Calculated properties

According to PBEsol, ZrTiVSi6 [Cm] has an average distance from the Zr site to its 14 nearest neighbors of 2.853 Å.